Ta3Nb2N5 (Amm2) / optB88-vdW / theoretical band gap 0.00 eV
tetragonal SnTiSr2O6 (P4/mmm) / GGA-PBE / theoretical band gap 2.96 eV
orthorhombic Al3PAs2 (Imm2), +2% axial strain in the [100] direction / PBEsol0 / theoretical band gap 2.71 eV
tetragonal SnHgBa2H8 (P4mm) / PBE+D3 / theoretical band gap 0.00 eV
KYSn2O6 (Fm-3m) / AM05 / theoretical band gap 1.54 eV
monoclinic NiZr3Si4 (Pm), same cell size and shape as Ti3NiSi4 / AM05 / theoretical band gap 0.00 eV
rhombohedral ordered SnS0.5Se0.5 (R-3m), external pressure of 2 GPa / GGA-PBE / theoretical band gap 0.00 eV
hexagonal Ga2Cd4O7 (P6_3/mmc) / PBE+D4+U / theoretical band gap 0.00 eV
TaNb3C4 (P-6m2), +0.8% biaxial strain in the (0001) plane / r2SCAN meta-GGA / theoretical band gap 0.00 eV
orthorhombic VTa3C4 (Pmmm), same cell size and shape as Ta3NbC4 / DFT-LDA / theoretical band gap 0.00 eV
ZrSnS3Se (P3m1), +1.5% uniaxial strain along [1-100] / PBE+D3(BJ) / theoretical band gap 0.38 eV
monoclinic ordered Ge0.375Si0.625 (Pm), -2.4% axial strain in the [100] direction / HSEsol (remark: doubtful: the step to a band edge, which was taken from another method's bands, may not hold here) / theoretical band gap 0.40 eV